Calculated properties

| formula | method | BDE at 298 K [kJ mol⁻¹] | ΔrG (298 K, 1 bar) [kJ mol⁻¹] | ΔrG (500 K, 1 bar) [kJ mol⁻¹] | ΔrG (700 K, 1 bar) [kJ mol⁻¹] |
|---|---|---|---|---|---|
| the gas-phase reaction TaMeF4 → TaMeF3 + F | ωB97M-V//PBE0-D3(BJ) | 586.0 | 542 | 510 | 479 |